First-principles data

Measurements on Al1 O3 Y1 (perovskite, Pnma) find a formation enthalpy of -1813.4 kJ/mol (298 K). Calculations on Al1 O3 Y1 (P3m1) with PBEsol yield an E_form of -3.11 eV per atom.
With PET-MAD-S 1.6 (machine-learned potential), we obtain for Au1 Br1 P1 Sb1 (P3m1) (pressurized to 2 GPa) a volume of 22.1 Å³/atom.
Calculations on rock-salt CrN (Fm-3m) with LDA (remark: not the ground state; doubtful) yield an aggregate compressional wave velocity V_P of 8.481 km s⁻¹, an isotropic aggregate V_S of 4.186 km s⁻¹ and a Debye temperature Θ_D from the average sound velocity of 698.6 K.
Calculations on Mn2Al2PbGe (P4mm) with PBE yield a calculated band-gap energy of 0.00 eV.
With MACE-MPA-0+D3(BJ) (machine-learned potential), we obtain for ScInYN3 (P-3m1) (+1.5% biaxial strain in the (0001) plane) an E(ε) − E(0) of 7.017 meV atom⁻¹ and a direction-averaged in-plane stress σ_ip (positive for tension) of 5.699 GPa.
Calculations on a 2D sheet of Sb2 Se2 Te1 (biaxial strain ε_∥ = -0.8%) with SevenNet-0 (machine-learned potential) yield an E(ε) − E(0) of 0.714 meV atom⁻¹ and a mean in-plane 2D stress (positive = tensile) of -0.477 N/m.
With PBE, we obtain for F4 Hg1 Mg1 (Cmmm) a lowest optical phonon frequency at Γ (imaginary shown as negative) of 46.53 cm^-1.
Calculations on Ag1 Bi1 O2 (R-3m) (ε_biax = +0.5% in the (0001) plane) with PET-MAD-S 1.6+D3(BJ) (machine-learned potential) yield a volume of 18.3 Å³/atom.